First-principles data

Crystal; Space group; System; Functional; Remark; Result; experiment
Y₃Sc₇O₁₄; P1, #1; -; r2SCAN; -; net magnetization 0.0 μ_B/atom; -
Sr₄Bi₆O₁₉; I23, #197; -; HSE06; -; volume per atom 16 Å³/atom; -
SmFe₂Si₂; I4/mmm, #139; (116) face, treated as non-magnetic; r2SCAN; -; workfunction 3.9 eV; -
LiRh₃Ga₂; P6̄m2, #187; -; r2SCAN; -; "D_calc 9.27 g/cm^3; E_compound − E_competing phases 273 meV atom⁻¹; crystal binding energy relative to isolated atoms 4.35 eV/atom; density of states at the Fermi level 0.76 per eV per atom"; -
Sc₂ZrSi₂; P4/mbm, #127; -; r2SCAN; -; volume per atom 19 Å³/atom; -
Pd2S3; Pmmn; -; vdW-DF3-opt2; -; "energy barrier for interlayer sliding 4.16 meV Å⁻²; interlayer sliding barrier (at the harder gap if there are two) 4.16 meV Å⁻²"; -
Cs4SnGeSi2; C2/c; -; r2SCAN+rVV10; -; "shear modulus of elasticity 9 GPa; E 22 GPa"; -
Li₄Zn₂InSbS₈; P222, #16; (001) face; r2SCAN+rVV10; about 0.8 eV less on a face of like energy; "electron affinity χ from a semilocal functional 4.69 eV; ionization energy (IE) calculated with a semilocal XC functional 6.67 eV"; -
BaMgSbF; P4/nmm, #129; (102) face; r2SCAN; -; surface energy per unit area 0.5 J/m2; -
CsTa16Te3Se5; Cm; -; r2SCAN+rVV10; -; formation enthalpy -0.4 eV/atom; -
VRu3Ir2; Cmcm; -; r2SCAN; -; bulk elastic modulus 335 GPa; -
YCu₃₁O₄₈; R3, #146; -; r2SCAN+U; -; bulk elastic modulus 177 GPa; -
La₃SiN; Pm3̄m, #221; -; r2SCAN; -; net magnetization 0.0 μ_B/atom; -
HgIn₁₄Ge₆S₂₈; P1̄, #2; -; r2SCANh; -; volume per atom 23 Å³/atom; -
YPt₇O₁₅F; R3, #146; (022̄1) face; r2SCAN; -; surface energy per unit area 1.3 J/m2; -
La₄CuGaAs₂F₂; P6₃/mmc, #194; (0001) face; r2SCAN; -; surface energy per unit area 0.6 J/m2; -
LaO; P3m1, #156; -; r2SCAN; -; "D_calc 7.41 g/cm^3; E_compound − E_competing phases 29 meV atom⁻¹; crystal binding energy relative to isolated atoms 6.43 eV/atom; density of states at the Fermi level 0.50 per eV per atom"; -
Ni₃CoTe₈; R3̄, #148; -; r2SCAN; -; formation enthalpy -0.1 eV/atom; -
WC-type VN; P6̄m2, #187; Hᵢ defect; r2SCAN; -; "interstitial hydrogen binding energy -0.95 eV; change in cell volume induced by one extra hydrogen atom 2.1 Å3; ΔM_tot of the cell on adding one H atom 0.00 μ_B"; -
post-perovskite NaIrO₃; -; -; r2SCAN; -; theoretical band-gap energy 0.0 eV; -
MgGe₂W₃O₁₂; R3̄c, #167; -; r2SCAN; -; formation enthalpy -2.1 eV/atom; -
Hf₃Zr₃Mo₄N₆S₈Br₄F₂; P3, #143; P(S) defect; the study of a defect (r2SCAN+rVV10, along one configuration coordinate); -; "width of the acceptor-related luminescence band at room temperature 0.25 eV; Huang-Rhys factor of the defect 3.8"; -
ZrS; C2/m, #12; (001) face; r2SCAN; -; surface energy per unit area 0.8 J/m2; -
MgTi₃V₂Si₂O₁₆; C2/m, #12; -; PBEsol; -; theoretical band-gap energy 2.1 eV; -
In2Se2S; I41/amd; -; r2SCAN+rVV10; -; formation enthalpy -0.7 eV/atom; -
Hf₂W₃Al; R3̄m, #166; (101̄4) face; r2SCAN; -; surface energy per unit area 2.6 J/m2; -
L12 Pd3Au; Pm-3m; -; r2SCAN; -; formation enthalpy -0.1 eV/atom; -
Co₈Ge₃As₅; Pm, #6; -; r2SCAN; -; E 259 GPa; -
BiInF₈; C2/m, #12; -; HSE06+D3; -; theoretical band-gap energy 5.0 eV; -
Zn₃Se₂S; Cc, #9; -; r2SCAN+rVV10; -; volume per atom 21 Å³/atom; -
Pt₆Si₂As; I4/mmm, #139; (001) face; the study of adsorption in HSE06 (starting from r2SCAN's structures); -; "HSE06 adsorption energy of H -0.45 eV; HSE06 adsorption energy of S 0.02 eV; HSE06 adsorption energy of H relative to that of S -0.46 eV"; -
cubic CsK₂Sb; -; -; HSE06+D3; -; "theoretical minimum direct band gap 2.08 eV; theoretical band gap including spin-orbit coupling 1.85 eV; D_calc 3.77 g/cm^3; E_compound − E_competing phases -38 meV atom⁻¹"; band gap 1.0 eV (cubic, p-type photocathode), band gap 1.0 eV (cubic, AlCu2Mn type, p-type)